[r2SCAN] nitrogen at the Σ13 (320)[001] symmetric tilt boundary of face-centered cubic Cu, 1 solute atom per 0.69 nm² (remark: not checked against measurements): free-surface segregation energy from an interstitial site in bulk Cu (negative if bound) (solute at its most stable site on either fracture surface) = -1.21 eV
[r2SCAN] C at the Cu(111)/TaN(0001) coincidence interface with N-terminated WC-type TaN, 0.66 nm² of interface per solute atom, surface cell ratio 4:3, relative rotation 30°, residual TaN strain -0.6% / -0.6% (remark: not checked against measurements; an idealized interface, with no sites tried inside the TaN; the fracture surfaces are metastable): free-surface segregation energy from an interstitial site in bulk Cu (negative if bound) (solute on the Cu fracture surface) = -0.29 eV